Crystal, Case, Functional, Remark, Result
glassy InGaZnO4, "Ga atom (bonded to 4 O; 3.99 Å from the defect) at interstitial H (charge -1; as a hydroxyl; nearest metals Zn at 2.4 Å, Ga at 2.5 Å, Ga at 2.5 Å, In at 2.7 Å and Zn at 3.2 Å)", HSE06 on r2SCAN geometries, "such values missed their lab check; a learned potential made the glass; metals trap two of the electrons, and in HSE06 such forms are almost never as stable as charge +1; includes a lasting rearrangement of the glass", ⁷¹Ga quadrupole coupling constant (C_Q) 13.6 MHz
freestanding (101)-oriented tetragonal ZrO2 (P42/nmc) thin film with a thickness of 2 cation layers, "hkl relative to a 3.6 Å × 3.6 Å × 5.2 Å cell, unpassivated", HSE06 on r2SCAN+rVV10 geometries, not checked against measurements; the k-mesh can miss a band edge, bulk-referenced electron affinity (average of the two surfaces) 2.61 eV
sublimation 1/2 In2(C6H14NO)2(Me)4(s) → InC8H20NO(g) (C6H14NO has SMILES CNCC(C)(C)C[O-]), "molecular solid, space group: P21/c, formula units per primitive cell: 2, packing: hypothetical, from the Al analog", rev-vdW-DF2, this method missed its lab check on differences between like compounds; this functional's sublimation energies depend on the pseudopotentials, sublimation energy at 0 K without ZPE 133.0 kJ mol⁻¹; Δ_subH at 298 K (approximated by static Δ_subE − 2RT) 128.1 kJ mol⁻¹
(110) surface of MgF2, "ligand transfer F* + Al(CH3)3 → CH3* + AlF(CH3)2, which hands CH3 to a top Mg atom (originally bonded to 5 F), in-plane supercell area: 1.58 nm2", RPBE//r2SCAN+rVV10, not checked against measurements, "adsorption energy E_ads prior to reaction, with negative values for exothermic adsorption -0.03 eV; reaction energy ΔE = E(separated products) − E(separated reactants) 1.51 eV"
CH2C(C)N adsorbed on the Si-terminated (10-11) surface of hexagonal MoSi2, -, rev-vdW-DF2, -, nearest surface Si distance from adsorbate C 1.88 Å; nearest surface Mo distance from adsorbate C 2.30 Å; nearest surface Si distance from adsorbate N 1.81 Å; nearest surface Mo distance from adsorbate N 2.17 Å; d_max(C-C) within the adsorbate 1.50 Å; internal C-H bond length of the adsorbate 1.10 Å
adlayer of MeCp on Al/Sc-terminated Al3Sc(111), periodic surface cell of 1.16 square nanometres, r2SCAN+rVV10//rev-vdW-DF2, not checked against measurements, "average formation energy per adsorbate at a coverage of 0.9 nm⁻², relative to gas-phase CH4 and H2 5.69 eV; average formation energy per adsorbate at a coverage of 1.7 nm⁻², relative to gas-phase CH4 and H2 5.79 eV; average formation energy per adsorbate at a coverage of 2.6 nm⁻², relative to gas-phase CH4 and H2 5.94 eV"
pristine Ru(0001), "HfCl4 adsorbed on a full inhibitor layer of hexafluoroacetylacetone (enol) (bound by Hhfac → C5HO2F6* + ½ H2; 2.5 per nm²), 1.57 nm² periodic slab model", transition-state theory on r2SCAN+rVV10, not checked against measurements; with estimated vibrations, common logarithm of k_des in s⁻¹ for the molecularly adsorbed species leaving intact at 150 °C 12.8
P21/c monoclinic phase of Hf0.5Zr0.5O2 with Al dopants at 6.25% of cation sites and charge-neutralizing O vacancies at 1.56% of sites, "coherent with the (111) plane of the polar phase at +3% biaxial strain, in its own most stable orientation, one SQS supercell (Hf15Zr15Al2O63)", r2SCAN+rVV10, -, mean Born dynamical charge of Al 3.35 e; mean Born dynamical charge of Hf 5.14 e; mean Born dynamical charge of Zr 5.23 e; mean Born dynamical charge of O -2.58 e
gas-phase reaction BMe2(iPr) → BMe2 + iPr, -, r2SCAN-D4//PBE0-D3(BJ), not checked against measurements, "bond dissociation enthalpy, ΔH_298 361.1 kJ mol⁻¹"
pair of neutral V and Sr atoms in vacuum, "zero of energy at infinitely separated atoms, lowest electronic state obtained", scalar-relativistic PBE0, not checked against measurements, V(r = 0.25 Å) 9169.5 eV; V(r = 0.3 Å) 6050.2 eV; V(r = 0.35 Å) 4140.3 eV; V(r = 0.4 Å) 2836.1 eV; V(r = 0.45 Å) 2015.0 eV; V(r = 0.5 Å) 1481.9 eV
gaseous GaH2(OMe)⁻, "doublet, anion of: dihydrido(methoxo)gallium", ωB97X-D3(BJ), -, Hirshfeld spin population on the methoxo ligand 0.09
zinc-blende SiGe, "B on the Si site, ordered alloy, ground-state structure in each charge state", DD-r2SCAN, the same atoms are lower as another defect; not checked against measurements, "Ω_rel for q = -1 with EF at the valence-band maximum -17.1 Å^3; defect relaxation volume in charge state -1 at EF = E_CBM -14.4 Å^3; dΔE_f/dε for (001) in-plane biaxial strain (positive in tension), q = -1, εF = 0 at the VBM 120 meV/%; slope of defect formation energy vs. tensile strain, uniaxial stress along [110], charge -1, Fermi level at the valence band edge 58 meV/%"